According to DFT (r2SCAN), the (10-11) surface plane of Li9La2As5 (P63mc, No. 186) (remark: perhaps lowered by a distortion) has a surface energy γ of 0.74 J/m^2. At the DFT (r2SCAN) level, the (103) surface plane of T′-lanthanum cuprate (I4/mmm, No. 139) shows a surface energy γ of 0.89 J/m^2. According to r2SCAN+U, the (101) surface plane of BiMnO(BO3) (Pnma, No. 62) has a surface energy γ of 0.48 J/m^2. According to r2SCAN+rVV10, the (0001) surface plane of Sn2Sb (R-3m, No. 166) has a surface energy γ of 0.24 J/m^2. At the DFT (r2SCAN) level, the (111) surface plane of Ti3W5Ir2 (P4/mmm, No. 123) shows a surface energy γ of 2.91 J/m^2. At the DFT (r2SCAN) level, the (01-15) surface plane of Ti3MoFe8 (R3m, No. 160) shows a surface energy γ of 2.70 J/m^2. According to DFT (r2SCAN), the (12-30) surface plane of beta-silicon nitride has a surface energy γ of 2.44 J/m^2. Measurements on Si3N4 (phase not stated) find a mean surface energy of 1.8 J/m² (clean powder surface). At the r2SCAN+D4 level, the (110) surface of LaTaN2S (P4mm) shows a surface energy γ of 1.23 J/m^2.